r2SCAN predicts that N on the C site in Nb3Al2C (space group P4_132) (sublattice concentration 1/4) has a lattice constant a of 7.080 Å, a mean distance from the doped site to its 6 nearest neighbours of 2.198 Å and a change in volume per atom of -0.617 %.
r2SCAN predicts that a neutral Ac vacancy in a sheet of AcFBrI (36-atom supercell, referenced to the pure elements) has a formation energy of 11.09 eV.
BEEF-vdW gives Si4C (space group I4_1/amd) a density of states within about 0.2 eV of the Fermi level of 0.089 states/eV per atom.
vdW-DF3-opt2 gives BaPtZnIn (space group R3m) (remark: doubtful: it includes the strain energy of another functional's geometry) a formation energy of -0.54 eV per atom.
TM predicts that BaCoSeSO8 (space group Cm) (remark: doubtful: it includes the strain energy of another functional's geometry) has a formation energy of -1.55 eV per atom.
r2SCAN predicts that a neutral Ta vacancy in TaNbIn (space group I4mm) (27-atom simulation cell) has a mean outward shift of the defect site's first shell of neighbours of -0.019 Å and a largest shift of a host atom of 0.123 Å.
HISS predicts that a neutral Pd vacancy (14-fold site) in MgYPd5P2 (space group P4/mmm) (36-atom simulation cell) has a density of states within about 0.4 eV of the Fermi level of 0.184 states/eV per atom.
LDA gives a (010)-oriented film of CaY2Te3 (ca. 9 Å thick) a work function of 3.07 eV.
HSE06 predicts that a (10-10)-oriented film of Ba2LaAg6 (film thickness ca. 7 Å, Miller–Bravais indices {11-20} in the underlying hexagonal lattice) (remark: doubtful) has a density of states within about 0.2 eV of the Fermi level of 0.592 states/eV per atom.
r2SCAN gives Y3ScRh4Te4 (space group P-43m) a formation energy of -1.24 eV per atom.
HSE06 predicts that SbInO3 (space group R3c) (remark: doubtful) has a volume of 15.9 Å³ per atom.
HISS predicts that the (010) surface of PbBiO2F (space group P21/m) (7.7 Å film) has a calculated smallest direct gap of 4.462 eV.
SCAN+rVV10 predicts that a (100)-oriented surface of UAsTe (space group P4/nmm) (film thickness 6.1 Å) has a net magnetic moment of 0.78 μB per atom.
rVV10 gives a neutral Br vacancy (next to 2 Ca and 1 Hg) in Ca2HgBr6 (space group C2/m) (27-atom simulation cell) (remark: doubtful) a net spin moment of the cell of 0.500 μB and a largest spin moment on one atom of 0.154 μB.
HSE06 gives a (001)-oriented surface of GaAl2PAs2 (space group Immm) (film thickness 17.0 Å) a work function of 4.70 eV.
PBEsol predicts that a neutral Ti-on-Cu antisite in Ti2Ir2NiCuGa2 (space group P-4m2) (32-atom simulation cell) has a density of states within about 0.4 eV of the Fermi level of 0.729 states/eV per atom.
PBEsol gives Zr3TaC2N2 (space group R-3m) a density of states within about 0.2 eV of the Fermi level of 0.292 states/eV per atom, a shear modulus (Hill average) of 185.1 GPa, a Young's modulus (Hill average) of 454.5 GPa, an elastic constant C11 of 513.1 GPa, an elastic constant C12 of 140.4 GPa and an elastic constant C13 of 178.9 GPa.
LDA predicts that VTaO4 (space group P2_1/c) has a formation energy of -3.03 eV per atom.
r2SCAN+SOC predicts that In2GeSTe2 (space group P3m1) has a density of states within about 0.4 eV of the Fermi level of 0.291 states/eV per atom.
HSE06 predicts that a (110)-oriented surface of TiV4Pt5 (space group P4/mmm) (film thickness 7.6 Å) has a calculated band gap of 0.00 eV.
r2SCAN predicts that Cl on the S site (next to 5 Pb and 1 Sn) in Pb4SnS5 (space group C2/m) (sublattice concentration 1/15) has a lattice constant a of 13.97 Å, a lattice constant b of 4.228 Å, a lattice constant c of 10.39 Å, a mean distance from the doped site to its 6 nearest neighbours of 3.133 Å and a change in volume per atom of 1.471 %.
HISS predicts that a (100)-oriented surface of Au6In2Sn (space group C2/m) (film thickness 4.3 Å) (remark: doubtful: it includes the strain energy of another functional's geometry) has a surface energy of 0.73 J/m².
MS-PBEl gives the (10-10) surface of Hf3Ir2RhAl3 (space group P-62m) (12.4 Å film) a work function of 4.09 eV.
HSE06 gives a (010)-oriented surface of Pu (space group Fddd) (film thickness 12.4 Å) a calculated band gap of 0.00 eV. Experiment gives bulk Pu (γ, orthorhombic, Fddd) a band gap of 0 eV (metallic, no gap).